Computed values

HSE gives the (010) Bi2Ba5O2 surface in C2/m, No. 12 (5.5 Å thick film) a surface energy σ of 0.37 J/m^2. HSE gives the point defect Pb_In in InMg2NaSe4 in I-42m, No. 121 (sublattice concentration 1/5) an a of 6.237 Å, a length of lattice vector c of 11.83 Å, a mean dopant–neighbour distance over the 4 closest atoms of 2.781 Å and an atomic volume change ΔΩ/Ω0 of 1.253 %. r2SCAN+SOC gives W2Si in Fddd, No. 70 (remark: doubtful: it includes the strain energy of another functional's geometry) a formation energy per atom of -0.14 eV atom⁻¹. GGA-PBEsol predicts that the (11-20) surface of Mg2Cd2S3Te in P3m1 (6.3 Å film) has an ionization potential of 5.62 eV. GGA-PBEsol gives Rb substituting for K in KTlCl2 in P4/mmm (1 in 8) an energy of substitution of -0.01 eV. r²SCAN predicts that the point defect Cd_Zn in chalcopyrite zinc silicon diarsenide in I-42d, No. 122 (sublattice concentration 1/8) has an a of 5.646 Å, a length of lattice vector c of 10.93 Å, a mean dopant–neighbour distance over the 4 closest atoms of 2.584 Å and an atomic volume change ΔΩ/Ω0 of 1.472 %. GGA-PBEsol predicts that the point defect Re_Ta in gamma-Ta2Ba4O9 in P63/m, No. 176 (sublattice concentration 1/4) has an energy of substitution of 5.56 eV. GGA-PBEsol gives the point defect Sb_Ni in wolframite-type nickel(II) molybdate in P2/c, No. 13 (sublattice concentration 1/4) a net magnetic moment of the simulation cell (spin only) of 5 μB and a maximum local spin moment of 1.366 μB. LDA predicts that the (110) surface of Mg3BN3 in P4/mmm (10.9 Å film) has an EA of 3.54 eV. HSE predicts that Cu substituting for Ga in CoGaSn in F-43m (1 in 8) has an energy of substitution of 0.94 eV. r²SCAN predicts that Ta2VO6 in P-31m has an a of 5.215 Å, a length of lattice vector c of 4.467 Å, a crystal density of 8.032 g cm⁻³, a mean nearest-neighbor separation of 2.015 Å and a separation of the closest pair of atoms of 1.996 Å. GGA-PBEsol predicts that Co2Ir2Ru in R-3m, No. 166 has a magnetization M of 0.53 Bohr magnetons per atom.